Computed values

Task: estimate the DFT-r2SCAN result for In2Ga2AlSb5 (space group Imm2).
Answer: mean atomic volume 31.4 A^3/atom

Task: estimate the DFT-HSE06 result for Ru$_{3}$Ti$_{2}$P$_{2}$ (space group R3m) (remark: without LO-TO splitting).
Answer: maximum zone-center phonon frequency (no LO-TO splitting) 346 cm⁻¹

Q: What does DFT-PBEsol give for Al$_{3}$P$_{2}$As (space group C222)?
A: The bulk modulus B is 82 GPa.

Task: estimate the DD-PBE0 result for Zr2Pt2GaSb (space group I-42d) (+1.6% uniaxial strain along [110]).
Answer: calculated smallest direct gap 1.235 eV

Q: What does DFT-r2SCAN give for ZnPb$_{7}$Te$_{8}$ (space group Pmmm)?
A: The hole eff. mass (directional harmonic avg.) is 0.107 mₑ.

Task: estimate the r²SCAN+D3(BJ)-ATM result for ordered Mg$_{0.5}$Zn$_{0.5}$S$_{0.25}$Se$_{0.75}$ (space group P3m1) ([11-20] axis strained uniaxially by -1%).
Answer: calculated band gap E$_{g}$ 2.18 eV

Task: estimate the PET-OMAD-S (machine-learned potential) result for ordered In$_{0.8}$Al$_{0.2}$P$_{0.8}$As$_{0.2}$ (space group Imm2).
Answer: Voigt–Reuss–Hill shear modulus 30.94 GPa, aggregate Young's modulus Y (VRH) 80.02 GPa, VRH Poisson's ratio 0.293, Vickers hardness H$_{V}$ from an empirical formula 4.673 GPa, polycrystalline longitudinal sound velocity 4.804 km/s and aggregate shear-wave velocity V$_{S}$ 2.600 km/s

Q: What does DFT-HSE06 give for ordered CGe$_{0.5}$Si$_{0.5}$ (space group P3m1) (remark: doubtful: it includes the strain energy of another functional's geometry)?
A: The heat of formation is 0.73 eV per atom.

Task: estimate the MS0 result for PtBe$_{5}$ (space group F-43m) (-1.2% equibiaxial strain in (001)).
Answer: elastic strain energy 3.812 meV/atom and mean in-plane stress σ$_{∥}$ (positive = tensile) -5.903 GPa

Q: What does rev-vdW-DF2 give for Y3LuZr2P6 (space group Amm2) (remark: doubtful: it includes the strain energy of another functional's geometry)?
A: The mixing enthalpy with respect to I4/mmm Y$_{2}$ZrP$_{3}$ and I4/mmm Lu$_{2}$ZrP$_{3}$ is 3.225 meV/atom.

Q: What does Stillinger-Weber (force field) give for ordered HgSe$_{0.25}$Te$_{0.75}$ (space group P3m1)?
A: The C$_{44}$ is 13.72 GPa, the VRH Poisson's ratio is 0.346, the polycrystalline longitudinal sound velocity is 2.820 km/s, the aggregate shear-wave velocity V$_{S}$ is 1.369 km/s and the θ$_{D}$^el is 143.8 K.

Task: estimate the DFT-PBEsol result for Co3Ga (space group I4/mmm).
Answer: magnetic moment per atom 1.01 μB/atom

Task: estimate the DFT-PBEsol result for GaCuMg$_{2}$Se$_{4}$ (space group I-42m) ([110] axis strained uniaxially by +2.4%) (remark: without LO-TO splitting).
Answer: maximum zone-center phonon frequency (no LO-TO splitting) 295 cm⁻¹

Q: What does SCAN give for Pt$_{2}$Nb (space group Immm)?
A: The heat of formation is -0.85 eV per atom.

Q: What does DFT (LDA) give for ferroelectric orthorhombic HfO$_{2}$ (+1% equibiaxial strain in (100))?
A: The calculated smallest direct gap is 4.539 eV.
In experiments on unstrained HfO2 (phase not stated), the smallest direct gap is 5.9 eV.

Task: estimate the DFT-PBEsol result for B$_{7}$N$_{4}$As$_{3}$ (space group I-4m2).
Answer: lowest ω$_{opt}$(Γ) (< 0 if imaginary) 121.1 cm⁻¹